Formula; Space group; System; Theory; Remark; Result
SrCaGe4O10; P1; -; rigid-ion Morse (force field); doubtful; "G_Hill 50.42 GPa; modulus of elasticity (Hill average) 134.9 GPa; ω_max(Γ) of the simulation cell 917.4 cm⁻¹; energy of mixing ΔE_mix (reference states: CaGe2O5 and SrGe2O5, both in space group P-1) 0.155 meV/atom; isotropic Poisson ratio (VRH) 0.338; isotropic aggregate V_P 6.445 km/s"
Hf6AuAs2; P-62m; (10-10) slab, 19.3 Å film; SOGGA; -; vacuum work function 3.9 eV
Cr3Si-type Nb3Rh; -; Cu dopant on a Rh site (Cu(Rh)), 1 in 8; r2SCAN meta-GGA; -; "lattice parameter along the a axis 5.143 Å; average of the 12 shortest interatomic distances from the doping site 2.865 Å; ΔV_atom/V_atom -0.333 %"
TiMo3Se8; Pmm2; Sb substituting for Se (site 3 of 4), 1 in 16; rVV10; -; substitutional energy 1.8 eV